Calculated properties

| crystal | case | method | remark | change in the vacuum energy level from the adsorbate-free to the adsorbate-covered surface [eV] |
|---|---|---|---|---|
| dried a-SiO2 with strained, exposed Si atoms and 1.4 free OH groups per nm² | reacted H2O (split into OH (on Si) and H (on O)), surface concentration Γ = 0.69 nm⁻² | r2SCAN on r2SCAN+rVV10 geometries | one small patch, and a learned potential made the glass; the surface is metastable, as it has a lower form; other products may be lower | 0.03 |
| clean Si(100)-p(2×2) surface with asymmetric dimers | intact adsorbed MeOH, surface concentration Γ = 0.85 nm⁻² | r2SCAN on r2SCAN+rVV10 geometries | - | -0.79 |
| a-Al2O3 with OH coverage of 7.2 nm⁻² | intact adsorbed benzaldehyde, surface concentration Γ = 0.90 nm⁻² | r2SCAN on r2SCAN+rVV10 geometries | one small patch, and a learned potential made the glass; the surface is metastable, as it has a lower form | -0.67 |
| a-HfO2 with OH coverage of 6.7 nm⁻² | intact adsorbed PhSH, surface concentration Γ = 0.84 nm⁻² | r2SCAN on r2SCAN+rVV10 geometries | one small patch, and a learned potential made the glass | -0.18 |
| (0001) surface of 4H-SiC with every top-layer Si atom terminated by a single OH | reacted Hf(NMe2)4 (turned into C8H25HfN4 (with H from the slab, on O)), surface concentration Γ = 1.02 nm⁻² | r2SCAN on r2SCAN+rVV10 geometries | an idealized termination; other products may be lower | -0.68 |
| amorphous Si3N4 with 4.3 NH2 and 4.3 NH per nm² | reacted F2 (split into 2 × F (on Si)), coverage 0.86 per nm² | r2SCAN on r2SCAN+rVV10 geometries | one small patch, and a learned potential made the glass; the surface is metastable, as it has a lower form; other products may be lower | 0.45 |
| pristine AlN (10-10) facet | adsorbed product of the step Hf(NMe2)4 → Hf(NMe2)3* + NMe2*, surface concentration Γ = 1.08 nm⁻² | r2SCAN on r2SCAN+rVV10 geometries | the product may have lower forms | -1.08 |
| bare Ge(100), with buckled dimers (p(2×2)) | intact adsorbed acetylacetone (enol), coverage 0.78 per nm² | r2SCAN on r2SCAN+rVV10 geometries | - | -0.22 |